formula; case; method; remark; intensity-weighted band center in the harmonic approximation [cm^-1]
α-cristobalite SiO2(101) slab bearing 4.9 single silanols (≡Si-OH) per square nanometer of surface; "band of the bend of OH bonded to Hf and Si (mixed with the Si-O stretch of OH bonded to Si; bend of OH bonded to Si; the higher in wavenumber of 2 such; 2 modes per cell) at the reacting site before the step Hf-O-H* + ZnEt2 → Hf-O-ZnEt* + C2H6 (earlier: HfCl4 binds at O-H and loses Cl as HCl, then H2O replaces the grafted group's Cl with OH, releasing HCl (three times)), lateral cell size 1.6 nm²"; PBEsol; such values missed their lab check in r2SCAN+rVV10; 973